DFT results

Compound & Symmetry & Method & Volume [Å³/atom] \\
\hline
orthorhombic TiNiGe & Pnma, No. 62 & PET-OMat-S+D3(BJ) (machine-learned potential) & 13.5 \\